Computed values

At the r2SCAN+rVV10 level, a free-standing (010) film of 2 cation layers cut from polar orthorhombic (Pca21) ZrO2 (polar axis c, with 2 H2O taken up on each face per 27 Å² cell) (remark: this method missed its lab check) shows a surface energy per unit area (mean of both faces, relative to the crystal and free H2O at 0 K) of -0.1 J/m2. According to RPBE on rescaled PBEsol geometries, the (7 11 9) surface of TiN in Fm-3m (unreconstructed, vicinal to Ti-ended (111), second lowest-energy edge termination in PBEsol at midway chemical potentials, whose least coordinated atom is Ti with 2 neighbours, stoichiometric) (remark: not checked against measurements) has a surface energy per unit area (chemical potentials midway between the pure elements' limits) of 3.2 J/m2. At the r2SCAN+rVV10 level, an m-Hf0.5Zr0.5O2 (110) slab in vacuum (P21/c, 8 cation layers) (alternating Hf/Zr layers, coverage of 1 HCl per 38 Å² surface cell on each side) (remark: not checked against measurements) shows a surface energy per unit area (mean of both faces, relative to the crystal and free HCl at 0 K) of 0.8 J/m2, an energy above the monoclinic bulk (space group P21/c), with HCl referenced to the free molecule at 0 K of 224.8 meV per cation, an energy of the uncleaved crystal above the bulk monoclinic phase (space group P21/c) of 0.4 meV per cation and an adsorption energy per HCl relative to the bare film (negative if favorable) of -2.506 eV. At the r2SCAN+rVV10 level, an unsupported (100) film of bct (P42/mnm) AlN, 6 cation layers thick (Miller indices referred to a 5.3 × 5.3 × 3.1 Å cell, 2×1 surface cell, 2 H2O adsorbed per 33 Å² cell on each surface) (remark: this method missed its lab check) shows a surface energy per unit area (mean of both faces, relative to the crystal and free H2O at 0 K) of -0.9 J/m2 and an adsorption energy per H2O relative to the bare film (negative if favorable) of -2.906 eV. According to one-shot HSE06 on r2SCAN+rVV10 orbitals and geometries, a free-standing HfO2 slab (parent phase: tetragonal P42/nmc, orientation: (112), cation layers: 10) (indexing cell: 3.6 × 3.6 × 5.2 Å, adsorbates: none) (remark: not checked against measurements; it may have no barrier to the lower form; only metastable) has a surface energy per unit area (mean of both faces) of 1.5 J/m2 and a relative energy ΔE referenced to monoclinic P21/c bulk of 506.3 meV per cation. According to one-shot HSE06 on r2SCAN+rVV10 orbitals and geometries, a free-standing (10-10) film of 6 cation layers cut from wurtzite (P63mc) GaN (2×1 cell, bare) (remark: not checked against measurements) has a surface energy per unit area (mean of both faces) of 1.8 J/m2 and an excess energy over wurtzite bulk (P63mc) of 307.9 meV per cation. According to LDA on r2SCAN+rVV10 geometries, a (010)-cut slab of θ-Al2O3 (C2/m) with 7 cationic layers and vacuum on both sides (indexing cell: 11.8 × 2.9 × 5.6 Å, adsorbates: none) (remark: not checked against measurements) has a surface energy per unit area (mean of both faces) of 2.0 J/m2 and an excess energy over the bulk α (corundum-type, R-3c) phase of 706.2 meV per cation. At the PBEsol on r2SCAN+rVV10 geometries level, an isolated (10-10)-oriented La2O3 film with 8 cation layers, taken from the hexagonal P-3m1 structure (indexing cell: 3.9 × 3.9 × 6.1 Å, adsorbates: none) (remark: not checked against measurements) shows a surface energy per unit area (mean of both faces) of 1.4 J/m2, a ΔE vs. bulk hexagonal (P-3m1) of 258.9 meV per cation and an absolute vacuum-level difference between the two surfaces of 0.04 eV. At the HSE06 on r2SCAN+rVV10 geometries level, an unsupported (-201) thin film of β-phase (C2/m) Ga2O3 with a thickness of 4 cation layers (indexing cell: 12.2 × 3.0 × 5.8 Å, adsorbates: none) (remark: not checked against measurements) shows a surface energy per unit area (mean of both faces) of 1.0 J/m2. According to r2SCAN+rVV10 on rescaled PBEsol geometries, the crystal surface cut parallel to the (4 3 -1) plane of tungsten disilicide (C11b structure, unreconstructed step edge on a vicinal of (110), 2nd-lowest-energy termination (PBEsol, μ at the midpoint between the pure-element limits), minimum coordination 5 on Si, 1 Si atom per period beyond what bulk and terraces contain) (remark: not checked against measurements) has a surface energy per unit area (chemical potentials midway between the pure elements' limits) of 2.8 J/m2.